First-principles data

C (Fd-3m), vacancy of C next to interstitial H, charge -2, spin 1/2, about Cs symmetry, nucleus: C with 3 C at 1.48 to 1.51 Å, with the most spin, mean of 2 alike / r2SCAN on HSE06 geometries (remark: in a test radical the isotropic part was over 25% off the all-electron value) / isotropic ¹³C hyperfine coupling a: 200 MHz / axial ¹³C hyperfine coupling b (A∥ = a + 2b): 42.3 MHz
4H-SiC (No. 186), V_Si-Hᵢ, 4H polytype, charge -1, spin 1, on the hexagonal site of Si, about C3v symmetry, nucleus: C with 4 Si at 1.88 to 1.90 Å, 2.97 Å from the atom with the most spin, mean of 6 alike / r2SCAN on HSE06 geometries (remark: in a test radical the isotropic part was over 25% off the all-electron value) / isotropic ¹³C hyperfine coupling a: 7.62 MHz / axial ¹³C hyperfine coupling b (A∥ = a + 2b): 2.17 MHz
diamond cubic Si (Fd-3m), In on Si's site next to interstitial C, charge 0, spin 1/2, about Cs symmetry, nucleus: C with 3 Si at 1.80 to 1.83 Å, part of the defect and with the most spin / r2SCAN on HSE06 geometries (remark: sensitive to the k-mesh; rough, as it's sensitive to the k-mesh; in a test radical the isotropic part was over 25% off the all-electron value) / isotropic ¹³C hyperfine coupling a: 97.1 MHz / axial ¹³C hyperfine coupling b (A∥ = a + 2b): 48.5 MHz
sinoite (Si₂N₂O), C_N, charge 0, spin 1/2, about C1 symmetry, nucleus: C with 3 Si at 1.80 to 1.81 Å, part of the defect and with the most spin / HSE06 / isotropic ¹³C hyperfine coupling a: 58.0 MHz / axial ¹³C hyperfine coupling b (A∥ = a + 2b): 67.0 MHz / net spin on the atom (in its Voronoi cell): 0.797 electrons / net s spin on the atom (in its PAW sphere): 0.021 electrons / net p spin on the atom (in its PAW sphere): 0.374 electrons